DFT results

According to HSE06+D3(BJ), Lu4In2C3At6 (space group C2/m, monoclinic) has a calculated VBM–CBM gap of 0.8 eV. According to DFT (r2SCAN), the (10-10) surface of ZrIrAs (space group P-62m) (11.4 Å film) has a density of electronic states g(E) within roughly 0.2 eV on either side of the Fermi level of 0.385 states/eV per atom.